{"formula": "chalcopyrite BeGeP₂", "xc": "r²SCAN", "electronic contribution to the dielectric constant from r2SCAN": 9.56}
{"formula": "Ga₂Ca₃P₄", "sg": "C2/c", "xc": "r²SCAN", "electronic contribution to the dielectric constant from r2SCAN": 8.63}
{"formula": "lead(II) oxalate (PbC₂O₄)", "sg": "P1̄", "xc": "r²SCAN", "electronic contribution to the dielectric constant from r2SCAN": 3.56}
{"formula": "SnZn₂SiN₄", "sg": "Pmn2₁", "xc": "r²SCAN", "electronic contribution to the dielectric constant from r2SCAN": 5.61}
{"formula": "In₄CdAs₄Se", "sg": "R3m", "xc": "r²SCAN", "electronic contribution to the dielectric constant from r2SCAN": 12.31}
{"formula": "BeCd₃Te₄", "sg": "I4̄2m", "xc": "r²SCAN", "electronic contribution to the dielectric constant from r2SCAN": 7.44}
{"formula": "white P", "sg": "P-1", "xc": "r²SCAN", "electronic contribution to the dielectric constant from r2SCAN": 4.81}
{"formula": "Sc₂La₂SrO₇", "sg": "I4/mmm", "xc": "r²SCAN", "electronic contribution to the dielectric constant from r2SCAN": 4.36}
{"formula": "MgBF₅", "sg": "C2/c", "xc": "r²SCAN", "electronic contribution to the dielectric constant from r2SCAN": 1.83}
{"formula": "ZnBi₂O₅", "sg": "Pbca", "xc": "r²SCAN", "electronic contribution to the dielectric constant from r2SCAN": 6.21}
{"formula": "Ga2TeS2", "sg": "Cc", "xc": "r²SCAN", "electronic contribution to the dielectric constant from r2SCAN": 7.32}
{"formula": "Cd2GeSiP4", "sg": "I-4", "xc": "r²SCAN", "electronic contribution to the dielectric constant from r2SCAN": 10.20}
{"formula": "In₂Ag₂GeSe₆", "sg": "Cc", "xc": "r²SCAN", "electronic contribution to the dielectric constant from r2SCAN": 7.07}
{"formula": "BeHgTe₂", "sg": "I4̄2d", "xc": "r²SCAN", "electronic contribution to the dielectric constant from r2SCAN": 9.45}
{"formula": "Zr₃Mg₂O₈", "sg": "C2/m", "xc": "r²SCAN", "electronic contribution to the dielectric constant from r2SCAN": 3.77}
{"formula": "calcite lutetium orthoborate", "xc": "r²SCAN", "electronic contribution to the dielectric constant from r2SCAN": 3.25}